DFT results

crystal & symmetry & theory & ΔHf [eV atom⁻¹] \\
\hline
Ti4Ir3 intermetallic & P63/m & PBEsol & -0.70 \\